First-principles data

## MgAl2Te4 (P-42m)
rMGGAC results
remark: doubtful
hole mass (harmonic mean over directions): 0.759 m_e